DFT results

Formula; Case; Functional; Remark; Result
w-Al₀.₆₇Sc₀.₃₃N:Y with Y at 16.7% of cation sites; (0001) film, in-plane biaxial strain -1%, a single quasi-random Al₂₄Sc₁₆Y₈N₄₈ configuration, best (lowest) unconstrained path found for reversing P in 48 f.u.; r2SCAN+rVV10; -; "transition-state volume per cation 25.11 Å3; transition-state c/a ratio 1.515; calculated band-gap energy (at the transition state) 2.9 eV"
cleavage of CH₃C* into CH₂C* and H* on Al/Cu-terminated η2-CuAl(001) (setting with b shortest and a longest); -; r2SCAN+rVV10//rev-vdW-DF2; not checked against measurements; reaction energy at infinite separation of the adsorbed species 0.75 eV
gas-phase reaction Fe(CO)4(thf) → Fe(CO)3(thf) + CO; thf: tetrahydrofuran; a collision-limit estimate on PBE0-D3(BJ); "not checked against measurements; a ground state's spin is unsure"; "upper-bound log10 k(p→∞) at 200 °C, with k in s⁻¹ 8.9; upper-bound log10 k(p→∞) at 300 °C, with k in s⁻¹ 10.8; upper-bound log10 k(p→∞) at 400 °C, with k in s⁻¹ 12.1"
unpassivated clean InP(110) surface; "reaction CBr4(g) → CBr3* + Br* (dissociative adsorption; CBr3 goes to the P atom and Br to the In atom) at two bonded surface atoms (bare In and bare P), surface cell area 1.47 nm²"; r2SCAN+rVV10; -; "d_C-P (new bond, final state) 1.87 Å; d_Br-In (new bond, final state) 2.52 Å"
β-Si₃N₄(0001) with NH₂ at 6.0 × 10¹⁴ cm⁻² and NH at 6.0 × 10¹⁴ cm⁻²; "reaction N-H* + N-Zr(C5H5)(NMe2)2* → (N)2Zr(C5H5)(NMe2)* + HNMe2 (later ligand exchange; following N-H* + ZrCp(NMe2)3 → N-Zr(C5H5)(NMe2)2* + HNMe2; the grafted Zr is bonded to one NH of the surface), 1.50 nm² surface cell"; r2SCAN+rVV10; -; ΔZPE‡ -0.11 eV
the reaction Al(CH3CH(CH2)CH3)(acac)* → Al(CH3CH(CH2)CH3)* + acac* on Al/Cu-terminated θ-CuAl2(101); acac: acetylacetonate; RPBE//rev-vdW-DF2; this method puts whole depositions too far uphill; reaction energy at infinite separation of the adsorbed species 0.17 eV
monoclinic HfO₂; Si substitutional on Hf neighboring a Zr substitutional on Hf, charge -1, spin 1/2, about C1 symmetry, nucleus: Zr with 7 O at 2.09 to 2.22 Å, part of the defect, 3.33 Å from the atom with the most spin; hybrid DFT (HSE06); the isotropic part lacks core polarization; ⁹¹Zr dipolar hyperfine term T (A∥ = a_iso + 2T) 0.23 MHz
4H-SiC; B substitutional on C neighboring a S substitutional on C, 4H polytype, charge 0, spin 1/2, on the hexagonal site of C and the quasi-cubic site of C, about C1 symmetry, nucleus: B with 4 Si at 1.87 to 1.92 Å, part of the defect, 4.82 Å from the atom with the most spin; PBEsol on HSE06 geometries; probably depends on the cell's size; "isotropic hyperfine parameter a for ¹¹B 0.01 MHz; ¹¹B anisotropic hyperfine constant b (A∥ = a + 2b) 0.10 MHz; boron-11 quadrupole coupling constant (QCC) -0.19 MHz; Voronoi spin population of the atom 0.001 electrons"